## CsKLaBiS4 [#10]
HSE06 results
D_calc: 4.442 g/cm^3
average nearest-neighbor distance: 3.004 Å
a: 7.344 Å
cell parameter along the b axis: 4.238 Å
c-axis lattice parameter: 8.163 Å
β (conventional cell): 107.5 degrees

## C4H12F2CuN20 [#104]
r²SCAN+D3(BJ) results
D_calc: 2.106 g/cm^3
average nearest-neighbor distance: 1.206 Å
a: 9.222 Å
c-axis lattice parameter: 8.194 Å
mean first-shell distance ⟨R⟩ for the F site: 2.261 Å

## AlSeF [#2]
rev-vdW-DF2 results
D_calc: 3.612 g/cm^3
average nearest-neighbor distance: 2.036 Å
a: 3.736 Å
cell parameter along the b axis: 5.500 Å
c-axis lattice parameter: 6.029 Å
mean distance between the selenium site and the 3 closest atoms: 2.467 Å

## AISe [#40]
r²SCAN results
D_calc: 5.605 g/cm^3
average nearest-neighbor distance: 2.584 Å
a: 8.657 Å
cell parameter along the b axis: 8.643 Å
c-axis lattice parameter: 12.06 Å
mean distance between the indium site and the 4 closest atoms: 2.642 Å
experimental value: AgInSe2 (chalcopyrite, I-42d): density = 5.81 g/cm³ (X-ray)

## FeCo2Pt [#123]
PBEsol results
D_calc: 12.85 g/cm^3
average nearest-neighbor distance: 2.562 Å
a: 3.631 Å
c-axis lattice parameter: 3.616 Å
mean distance between the platinum site and the 12 closest atoms: 2.564 Å

## SnMgO2 [#11]
r²SCAN results
D_calc: 4.528 g/cm^3
average nearest-neighbor distance: 2.028 Å
a: 5.000 Å
cell parameter along the b axis: 3.531 Å
c-axis lattice parameter: 7.505 Å
β (conventional cell): 104.3 degrees

## Sc4PTeSeS [#10]
r²SCAN results
D_calc: 4.555 g/cm^3
average nearest-neighbor distance: 2.657 Å
a: 6.630 Å
cell parameter along the b axis: 3.834 Å
c-axis lattice parameter: 6.821 Å
β (conventional cell): 109.1 degrees

## Cd3ZnTe4 [P-43m]
PBEsol results
D_calc: 5.822 g/cm^3
average nearest-neighbor distance: 2.708 Å
a: 6.386 Å
mean distance between the tellurium site and the 4 closest atoms: 2.767 Å